First-principles data

Ag2Zn3Ga8 (space group Cmmm) by r2SCAN -> field gradient Vzz (Ag) 2.82 ×10²¹ V/m², field gradient's asymmetry (Ag) 0.83
Ti3IrN (space group Imma) by r2SCAN -> field gradient Vzz (N) -0.25 ×10²¹ V/m², field gradient's asymmetry (N) 0.68, quadrupole coupling size (N) 0.124 MHz, highest NQR line (N) 0.114 MHz
Ti3FePd2Al3 (space group P-62m) by r2SCAN -> field gradient Vzz (Ti) -0.65 ×10²¹ V/m², field gradient's asymmetry (Ti) 0.82, quadrupole coupling size (Ti) 3.88 MHz, highest NQR line (Ti) 0.772 MHz, field gradient Vzz (Fe) 1.65 ×10²¹ V/m², field gradient's asymmetry (Fe) 0.00
TlAg2InSe4 (space group I-4) by r2SCAN+rVV10 -> field gradient Vzz (Se) -17.8 ×10²¹ V/m², field gradient's asymmetry (Se) 0.77
ScMn2BC (space group Cmcm) by r2SCAN -> field gradient Vzz (Sc) 2.44 ×10²¹ V/m², field gradient's asymmetry (Sc) 0.00, quadrupole coupling size (Sc) 13.0 MHz, highest NQR line (Sc) 2.78 MHz, field gradient Vzz (Mn) 3.72 ×10²¹ V/m², field gradient's asymmetry (Mn) 0.46
KNiH9C2O10 (space group P-1) by r2SCAN+U -> field gradient Vzz (K) -1.89 ×10²¹ V/m², field gradient's asymmetry (K) 0.99, quadrupole coupling size (K) 2.76 MHz, highest NQR line (K) 1.59 MHz, field gradient Vzz (Ni) 0.94 ×10²¹ V/m², field gradient's asymmetry (Ni) 0.77
CuIn2GeO6 (space group P1) by r2SCAN+U -> field gradient Vzz (Cu) -22.1 ×10²¹ V/m², field gradient's asymmetry (Cu) 0.08, quadrupole coupling size (Cu) 117 MHz, highest NQR line (Cu) 58.8 MHz, field gradient Vzz (Ge) -5.38 ×10²¹ V/m², field gradient's asymmetry (Ge) 0.23
Zr3Ir2In3 (space group P-62m) by r2SCAN -> field gradient Vzz (Zr) 10.6 ×10²¹ V/m², field gradient's asymmetry (Zr) 0.27, quadrupole coupling size (Zr) 45.3 MHz, highest NQR line (Zr) 13.4 MHz, field gradient Vzz (In) -9.51 ×10²¹ V/m², field gradient's asymmetry (In) 0.47
Ce4N2Te2S (space group C2/m) by r2SCAN -> field gradient Vzz (N) -1.09 ×10²¹ V/m², field gradient's asymmetry (N) 0.36, quadrupole coupling size (N) 0.540 MHz, highest NQR line (N) 0.453 MHz, field gradient Vzz (Te) 1.59 ×10²¹ V/m², field gradient's asymmetry (Te) 0.63
C10H5ClO3 (space group P-1) by r2SCAN+rVV10 -> field gradient Vzz (Cl) 36.4 ×10²¹ V/m², field gradient's asymmetry (Cl) 0.14, quadrupole coupling size (Cl) 71.9 MHz, highest NQR line (Cl) 36.1 MHz
Ba4BiTe3 (space group Pm-3m) by r2SCAN+rVV10 -> field gradient Vzz (Bi) 0.00 ×10²¹ V/m², field gradient Vzz (Te) -1.20 ×10²¹ V/m², field gradient's asymmetry (Te) 0.00
Y4CNS2 (space group P-3m1) by r2SCAN -> field gradient Vzz (C) 0.56 ×10²¹ V/m², field gradient's asymmetry (C) 0.00, field gradient Vzz (N) -0.06 ×10²¹ V/m², field gradient's asymmetry (N) 0.00, quadrupole coupling size (N) 0.028 MHz, highest NQR line (N) 0.021 MHz
Ag5SbTe6 (space group C2/m) by r2SCAN+rVV10 -> field gradient Vzz (Sb) 1.75 ×10²¹ V/m², field gradient's asymmetry (Sb) 0.67, quadrupole coupling size (Sb) 23.0 MHz, highest NQR line (Sb) 6.43 MHz
Sr8PtSi2O14 (space group C2) by r2SCAN -> field gradient Vzz (Si) -0.63 ×10²¹ V/m², field gradient's asymmetry (Si) 0.20
CsC2O2 (space group C2/m) by r2SCAN -> field gradient Vzz (O) -12.9 ×10²¹ V/m², field gradient's asymmetry (O) 0.53, quadrupole coupling size (O) 8.01 MHz, highest NQR line (O) 2.29 MHz
SrZr3O4F6 (space group Fm-3m) by r2SCAN -> field gradient Vzz (Sr) 0.00 ×10²¹ V/m², field gradient Vzz (Zr) 4.99 ×10²¹ V/m², field gradient's asymmetry (Zr) 0.00, quadrupole coupling size (Zr) 21.3 MHz, highest NQR line (Zr) 6.38 MHz, field gradient Vzz (O) -0.24 ×10²¹ V/m²
Sc2Ti3Ge4 (space group P2_1/c) by r2SCAN -> field gradient Vzz (Sc) -0.94 ×10²¹ V/m², field gradient's asymmetry (Sc) 0.78, quadrupole coupling size (Sc) 5.02 MHz, highest NQR line (Sc) 1.01 MHz
Ta2Ni9Sn (space group P4/mmm) by r2SCAN -> field gradient Vzz (Ta) 0.67 ×10²¹ V/m², field gradient's asymmetry (Ta) 0.00, quadrupole coupling size (Ta) 51.5 MHz, highest NQR line (Ta) 11.0 MHz, field gradient Vzz (Sn) 0.59 ×10²¹ V/m², field gradient's asymmetry (Sn) 0.00
BaZn2Ga2 (space group I4/mmm) by r2SCAN -> field gradient Vzz (Ba) 3.27 ×10²¹ V/m², field gradient's asymmetry (Ba) 0.00, quadrupole coupling size (Ba) 18.6 MHz, highest NQR line (Ba) 9.32 MHz, field gradient Vzz (Ga) -5.66 ×10²¹ V/m², field gradient's asymmetry (Ga) 0.00
La2MgNi (space group P4/mmm) by r2SCAN -> field gradient Vzz (La) 1.00 ×10²¹ V/m², field gradient's asymmetry (La) 0.00, quadrupole coupling size (La) 4.96 MHz, highest NQR line (La) 1.06 MHz, field gradient Vzz (Mg) -0.03 ×10²¹ V/m², field gradient Vzz (Ni) 0.03 ×10²¹ V/m²
Rb2PtI2Br4 (space group I4/mmm) by r2SCAN+rVV10 -> field gradient Vzz (Rb) 0.53 ×10²¹ V/m², field gradient's asymmetry (Rb) 0.00, quadrupole coupling size (Rb) 1.72 MHz, highest NQR line (Rb) 0.861 MHz, field gradient Vzz (I) 81.5 ×10²¹ V/m², field gradient's asymmetry (I) 0.00
Na2SrThTe4 (space group P2/m) by r2SCAN+rVV10 -> field gradient Vzz (Sr) 1.55 ×10²¹ V/m², field gradient's asymmetry (Sr) 0.39, quadrupole coupling size (Sr) 11.4 MHz, highest NQR line (Sr) 1.88 MHz, field gradient Vzz (Th) -13.4 ×10²¹ V/m², field gradient's asymmetry (Th) 0.48
Zr2AlSi2 (space group Immm) by r2SCAN -> field gradient Vzz (Zr) -3.54 ×10²¹ V/m², field gradient's asymmetry (Zr) 0.60, quadrupole coupling size (Zr) 15.1 MHz, highest NQR line (Zr) 4.26 MHz, field gradient Vzz (Al) 1.66 ×10²¹ V/m², field gradient's asymmetry (Al) 0.76
Tl2HfBr2Cl4 (space group C2/m) by r2SCAN+rVV10 -> field gradient Vzz (Tl) 3.28 ×10²¹ V/m², field gradient's asymmetry (Tl) 0.34, field gradient Vzz (Hf) 12.4 ×10²¹ V/m², field gradient's asymmetry (Hf) 0.08, quadrupole coupling size (Hf) 1007 MHz, highest NQR line (Hf) 216 MHz
C7H7NO4Se (space group P2_12_12_1) by r2SCAN+rVV10 -> field gradient Vzz (N) -6.23 ×10²¹ V/m², field gradient's asymmetry (N) 0.32, quadrupole coupling size (N) 3.08 MHz, highest NQR line (N) 2.55 MHz, field gradient Vzz (Se) -39.1 ×10²¹ V/m², field gradient's asymmetry (Se) 0.53
Na5TaO5 (space group C2/c) by r2SCAN -> field gradient Vzz (Ta) 24.4 ×10²¹ V/m², field gradient's asymmetry (Ta) 0.55, quadrupole coupling size (Ta) 1872 MHz, highest NQR line (Ta) 388 MHz
Rb3Ca2MgCl9 (space group P-3m1) by r2SCAN+rVV10 -> field gradient Vzz (Ca) -0.086 ×10²¹ V/m², field gradient's asymmetry (Ca) 0.00, quadrupole coupling size (Ca) 0.085 MHz, highest NQR line (Ca) 0.018 MHz, field gradient Vzz (Mg) 0.041 ×10²¹ V/m², field gradient's asymmetry (Mg) 0.00
MgZrNi2 (space group P4/mmm) by r2SCAN -> field gradient Vzz (Mg) -0.60 ×10²¹ V/m², field gradient's asymmetry (Mg) 0.00, quadrupole coupling size (Mg) 2.91 MHz, highest NQR line (Mg) 0.873 MHz, field gradient Vzz (Zr) 0.42 ×10²¹ V/m², field gradient's asymmetry (Zr) 0.00
KCuPO4 (space group Pbca) by r2SCAN+U -> field gradient Vzz (K) -1.82 ×10²¹ V/m², field gradient's asymmetry (K) 0.87, quadrupole coupling size (K) 2.66 MHz, highest NQR line (K) 1.49 MHz, field gradient Vzz (Cu) -10.8 ×10²¹ V/m², field gradient's asymmetry (Cu) 0.34
Hf5TaC4 (space group C2/m) by r2SCAN -> field gradient Vzz (Ta) -11.2 ×10²¹ V/m², field gradient's asymmetry (Ta) 0.16, quadrupole coupling size (Ta) 855 MHz, highest NQR line (Ta) 183 MHz
Cs3LiSn4 (space group Cmcm) by r2SCAN -> field gradient Vzz (Li) -0.147 ×10²¹ V/m², field gradient's asymmetry (Li) 0.03, quadrupole coupling size (Li) 0.142 MHz, highest NQR line (Li) 0.071 MHz
Ta(NH3)3F5 (space group P2_1/c) by r2SCAN+rVV10 -> field gradient Vzz (Ta) -16.4 ×10²¹ V/m², field gradient's asymmetry (Ta) 0.41, quadrupole coupling size (Ta) 1254 MHz, highest NQR line (Ta) 264 MHz